First-principles data

Compound  Space group  Functional  Result
Na3Li2IrO6  C2/m, monoclinic  r²SCAN  site-resolved magnetic moment (Ir) 0.80 μB
Eu5Cr2O12  C2/m, monoclinic  r²SCAN  site-resolved magnetic moment (Cr) 1.37 μB
AcCoRuO6  P312  r2SCAN+U  site-resolved magnetic moment (Co) -0.09 μB; site-resolved magnetic moment (Ru) 1.15 μB; site-resolved magnetic moment (O) 0.07 μB
Eu2CuTe4  P-4m2, tetragonal  r2SCAN+rVV10  site-resolved magnetic moment (Eu) 6.79 μB; site-resolved magnetic moment (Cu) -0.04 μB
ZnCoPuO6  P-31c  r2SCAN+U  site-resolved magnetic moment (Pu) 1.31 μB; site-resolved magnetic moment (O) -0.09 μB
Pb2VO(SeO3)3  P21/c, monoclinic  r2SCAN+U  site-resolved magnetic moment (V) 0.74 μB
CoAuTe4  P2/m  r2SCAN+rVV10  site-resolved magnetic moment (Co) 0.21 μB
Zr9Mo4Fe  P63/mmc  r²SCAN  site-resolved magnetic moment (Fe) 1.31 μB
C6H9GdO9  P21  r2SCAN+rVV10  site-resolved magnetic moment (Gd) 6.89 μB
CaLaSn  P4/nmm  r²SCAN  site-resolved magnetic moment (Ca) 0.14 μB; site-resolved magnetic moment (La) 0.26 μB; site-resolved magnetic moment (Sn) -0.07 μB
HfNi5Pt6  Cmmm  r²SCAN  site-resolved magnetic moment (Hf) -0.07 μB
K4Pu3HfTe8  R-3m, rhombohedral  r2SCAN+rVV10  site-resolved magnetic moment (Pu) 5.15 μB; site-resolved magnetic moment (Hf) 0.09 μB